DFT results

[r²SCAN] (110)-oriented half-Heusler ZrPdGe surface, slab thickness = 4.3 Å: mean distance to the nearest neighbour = 2.568 Å, distance between the film's outermost nuclei = 2.486 Å, shortest distance between two atoms = 2.513 Å